DFT results

Q: What does DFT (r2SCAN) give for Ge incorporated on the Si sublattice neighboring a missing N atom in β-Si3N4 (q = -1, 3-fold coordinated N site, host N–Si bond lengths 1.73–1.74 Å) (remark: such values missed their lab check)?
A: The ΔEB(N 1s) relative to the perfect crystal (initial state, mean of 2 atoms 2.3 Å from the defect centre) is -0.73 eV, the ΔEB(N 1s) w.r.t. perfect bulk (initial-state approx., 1 atom, 2.4 Å from defect center) is -1.16 eV, the ΔEB(N 1s) w.r.t. perfect bulk (initial-state approx., 1 atom, 2.7 Å from defect center) is -0.44 eV, the ΔEB(N 1s) w.r.t. perfect bulk (initial-state approx., 1 atom, 2.9 Å from defect center) is -0.20 eV, the initial-state ΔEB(N 1s), defective minus perfect crystal, for a single atom 3.0 Å from the defect centre (lower signed value of 2 site types there) is -0.38 eV and the initial-state N 1s core-level shift (CLS, binding-energy scale) from pristine bulk for one atom in the shell 3.0 Å from the defect center, higher in value of the shell's 2 site classes is -0.28 eV.